First-principles data

TiFeTl₂O₆ [R3] | r²SCAN+U | electrons per atom (filled shells, Ti 3d) 1.9 | band centre from the Fermi level (filled shells, Ti 3d) -4.74 eV | electrons per atom (filled shells, O 2p) 5.0 | band centre from the Fermi level (filled shells, O 2p) -4.03 eV
A15 AuNb₃ | r²SCAN | permittivity at 633 nm (ε1) -7.3 | permittivity at 633 nm (ε2) 32